Calculated properties

vapor-phase reaction of the amidinate Ir(Me-amd)(CO)2 with H2O yielding IrH(Me-amd)(OH)(CO)2, Me-amd: N,N'-dimethylacetamidinate by PBE0-D3(BJ)//ωB97X-D3(BJ) (remark: the same calculation in ωB97M-V missed its lab check on transition metals' reaction enthalpies) => enthalpy change of the reaction at 298 K 27.1 kJ/mol